Computed values

When a substitutional Ru impurity at the Ge site in rutile germanium dioxide [P42/mnm, #136] (charge +1, spin 3/2, about D2h symmetry, nucleus: Ru with 6 O at 1.91 to 1.94 Å, part of the defect and with the most spin) is calculated with DD-PBE0 on HSE06 geometries (remark: transition-metal guests' couplings missed their lab check; the orbital term is left out, and may be large), the isotropic ¹⁰¹Ru hyperfine coupling a is 67.0 MHz and the axial ¹⁰¹Ru hyperfine coupling b (A∥ = a + 2b) is -1.89 MHz.

When a substitutional Ru impurity at the Si site in 4H-silicon carbide (4H polytype, charge +1, spin 1/2, on the hexagonal site of Si, about C1 symmetry, nucleus: Ru with 4 C at 1.95 to 1.97 Å, part of the defect and with the most spin) is calculated with r2SCAN on HSE06 geometries (remark: transition-metal guests' couplings missed their lab check; sensitive to the k-mesh; rough, as it's sensitive to the k-mesh; the orbital term is left out, and may be large), the isotropic ¹⁰¹Ru hyperfine coupling a is 42.5 MHz and the axial ¹⁰¹Ru hyperfine coupling b (A∥ = a + 2b) is 23.0 MHz.

When a substitutional Ru impurity at the Zr site in m-zirconia (charge +1, spin 3/2, about C1 symmetry, nucleus: Ru with 6 O at 1.87 to 2.06 Å, part of the defect and with the most spin) is calculated with r2SCAN on HSE06 geometries (remark: transition-metal guests' couplings missed their lab check; the orbital term is left out, and may be large), the isotropic ¹⁰¹Ru hyperfine coupling a is 64.5 MHz and the axial ¹⁰¹Ru hyperfine coupling b (A∥ = a + 2b) is -1.82 MHz.